Calculated properties

| crystal | space group | system | theory | remark | electron affinity [eV] |
|---|---|---|---|---|---|
| InGa4P4As (010) | Cm | film 3.9 angstroms in thickness | r²SCAN | - | 3.60 |
| MgPbS2 | C2/m | (100) surface, 22.5 Å film | r²SCAN | - | 2.95 |
| InAl3N2As2 (11-20) | P3m1 | film 7.3 angstroms in thickness | r²SCAN | - | 4.33 |
| Be2Y2SiO7 (100) | P-421m | film 7.3 angstroms in thickness | r2SCAN+D3(BJ) | - | 1.22 |
| K2CdGeSe4 | I-42m | (001) surface, 16.9 Å film | optPBE-vdW | - | 5.39 |
| Mg2SnSiP4 (100) | I-4 | film 8.7 angstroms in thickness | HSE06 | - | 3.69 |
| SrTeF6 | C2/m | (100) surface, 4.5 Å film | r²SCAN | - | 2.48 |
| Ga2SSeTe (010) | Cc | film 6.9 angstroms in thickness | HSE06 | - | 4.07 |
| CaSn2S5 | Pmmn | 2D slab, layer count 1 | HISS | - | 4.50 |
| ilmenite-type ZnSnO3 | R-3 | (11-20) surface, 5.3 Å film | r²SCAN | - | 5.11 |
| PdSnS (001) | P213 | film 12.2 angstroms in thickness | SCAN+rVV10 | - | 4.90 |
| CdZn4SeTe4 (100) | Imm2 | film 6.4 angstroms in thickness | BEEF-vdW | - | 3.90 |
| clinopyroxene CaZnGe2O6 (001) | - | film 10.5 angstroms in thickness | r²SCAN | - | 3.32 |
| plumbous oxide (PbO) | P63mc | 2D slab, layer count 4 | vdW-DF-cx | doubtful | 2.38 |
| gadolinium(III) fluoride (GdF3) | Pnma | (010) surface plane, film 7.0 angstroms in thickness | HSE06 | - | 1.63 |
| MgPb2SSe2 | Imm2 | (100) surface, 8.1 Å film | LDA | - | 3.59 |
| AlB2N3 | P63/mcm | 2D slab, layer count 3 | HSE06 | - | 1.48 |
| sodium monophosphide (NaP) | P212121 | (001) surface plane, film 5.0 angstroms in thickness | r2SCAN+rVV10 | - | 1.24 |
| YSc2Sb3 (100) | I4/mmm | film 4.2 angstroms in thickness | r²SCAN | - | 3.91 |
| PdGeSe4 | P2/m | 2D slab, layer count 1 | rVV10 | - | 5.30 |
| LaCoN3 (100) | P-1 | film 4.0 angstroms in thickness | r²SCAN | - | 2.52 |
| In4Se3S | - | 2D slab | r²SCAN | doubtful | 4.26 |
| TlCdInBr6 | - | (11-20) film, about 10 Å thick | PBEsol | - | 4.14 |
| Li2EuGeS4 (100) | I-42m | film 16.2 angstroms in thickness | PBEsol | - | 4.39 |
| AsSeCl | P21/m | 2D slab, layer count 1 | LDA | - | 4.78 |
| YScCu2O4 (11-20) | P-3m1 | film 8.4 angstroms in thickness | HISS | - | 1.28 |
| Cd2HgSSe2 (010) | Cmc21 | film 3.7 angstroms in thickness | TASK | - | 3.22 |
| chalcopyrite Ga2AsSb (110) | - | film 6.3 angstroms in thickness | PBEsol | - | 4.65 |
| InGaAl3Sb5 (11-20) | R3m | film 6.6 angstroms in thickness | HSE06 | - | 4.59 |
| Pb3Sn2Se2Te3 | C2/m | (100) surface, 19.1 Å film | PBEsol | - | 4.16 |
| LuSeO3F (010) | P21/m | film 13.8 angstroms in thickness | HSE06 | - | 2.18 |
| potassium chromium disulfide (KCrS2) | P-3m1 | (11-20) surface plane, film 7.2 angstroms in thickness | HSE06 | - | 2.93 |